Calculated properties

(101) face of alpha-cristobalite SiO₂ carrying 4.9 hydroxyls per square nanometre as single silanols, C atom (in C4H12N2P; bonded to 3 H and N; one of 4 alike) of the adsorbed product of the step O-H* + P(NMe2)3 → O-P(NMe2)2* + HNMe2, adsorbate coverage of 0.61 per nm² by r2SCAN ΔSCF on r2SCAN+rVV10 geometries (remark: its lab check passed, but had no case like this; the product may have lower forms) -> core-level C 1s binding energy (from the vacuum level of the adsorbate-free surface, calibrated to one measured line) 291.53 eV
NbAl₃ (niobium trialuminide) in I4/mmm, D0₂₂ structure, hydrostatic tension by r²SCAN -> hydrostatic tensile stress (at 0.8% mean linear strain) 3.12 GPa, hydrostatic tensile stress (at 2% mean linear strain) 7.20 GPa, hydrostatic tensile stress (at 4% mean linear strain) 12.6 GPa, hydrostatic tensile stress (at 6% mean linear strain) 16.7 GPa, hydrostatic tensile stress (at 8% mean linear strain) 19.6 GPa, hydrostatic tensile stress (at 10% mean linear strain) 21.5 GPa
rhombohedral lanthanum aluminate in R3̄c, Bi at the La position by DD-RSH-CAM -> distance from the Bi atom to its nearest neighbour, O (charge 0) 2.38 Å, displacement of the Bi atom from the lattice site (charge 0) 0.09 Å, distance from the Bi atom to its nearest neighbour, O (charge -1) 2.47 Å, displacement of the Bi atom from the lattice site (charge -1) 0.01 Å, distance from the Bi atom to its nearest neighbour, O (charge -2) 2.46 Å, displacement of the Bi atom from the lattice site (charge -2) 0.12 Å
amorphous In-Zn-O with In:Zn = 1:2, In atom (bonded to 5 O; 3.53 Å from the defect) at an O vacancy holding one H (charge +1; as H on metal; the missing O was bonded to 5 Zn; nearest metals Zn at 1.9 Å, Zn at 2.0 Å, Zn at 2.1 Å, Zn at 2.4 Å and Zn at 2.5 Å) by LAK on r2SCAN geometries (remark: such values missed their lab check, which had only other elements; a learned potential made the glass) -> quadrupole coupling C_Q of ¹¹⁵In -110 MHz